Computed values

GeO$_{4}$Si (I$\bar{4}$, #82) by PBEsol → formation energy -2.25 eV per atom